{"compound": "Y3NiGa3Si2", "space_group": "P31m", "system": "neutral vacant silicon site (VSi), pure-element reservoirs, 27-atom supercell", "method": "r2SCAN meta-GGA", "formation energy [eV]": 1.23}
{"compound": "Sc6ZnSe5", "space_group": "C2/m", "system": "neutral vacant scandium site (VSc) (site 2 of 2), pure-element reservoirs, 36-atom supercell", "method": "HSE06 hybrid DFT", "remark": "doubtful: it includes the strain energy of another functional's geometry", "formation energy [eV]": 1.53}
{"compound": "NaTlS3", "space_group": "Cm", "system": "neutral vacant sodium site (VNa), pure-element reservoirs, 30-atom supercell", "method": "r2SCAN meta-GGA", "formation energy [eV]": 2.63}
{"compound": "Ga3Al4As7", "space_group": "Imm2", "system": "neutral arsenic-on-aluminum antisite (AsAl) (site 1 of 2), pure-element reservoirs, 28-atom supercell", "method": "HSE06 hybrid DFT", "remark": "doubtful: it includes the strain energy of another functional's geometry", "formation energy [eV]": 2.81}
{"compound": "HgGa2Se3Te", "space_group": "P1", "system": "neutral Se-on-Hg antisite, 35-atom cell, from the pure elements", "method": "DFT (PBEsol)", "formation energy [eV]": 1.61}
{"compound": "Hf4MoC5", "space_group": "R-3m", "system": "neutral C interstitial, 30-atom cell, from the pure elements", "method": "HSE06 hybrid DFT", "remark": "doubtful: it includes the strain energy of another functional's geometry", "formation energy [eV]": 4.20}
{"compound": "SrAuBiSe3", "space_group": "P21/m", "system": "neutral vacant selenium site (VSe) (next to 2 Au), pure-element reservoirs, 24-atom supercell", "method": "HSE06 hybrid DFT", "remark": "doubtful: it includes the strain energy of another functional's geometry", "formation energy [eV]": 1.05}
{"compound": "Cr4SbSe8", "space_group": "R-3m", "system": "neutral vacant selenium site (VSe) (3-fold site), pure-element reservoirs, 26-atom supercell", "method": "PET-OMat-S (machine-learned potential)", "formation energy [eV]": 1.12}